amorphous InGaZnO4 of low density (5.53 g/cm³), O atom (bonded to 2 Ga and 1 Zn; 3.71 Å from the defect) at interstitial H (charge +1; as a hydroxyl; nearest metals In at 2.5 Å, Zn at 2.6 Å, In at 2.6 Å, Zn at 2.7 Å and Ga at 2.9 Å); LAK on r2SCAN geometries (remark: such values missed their lab check; a learned potential made the glass; includes a lasting rearrangement of the glass); C_Q (e²qQ/h) of ¹⁷O 4.63 MHz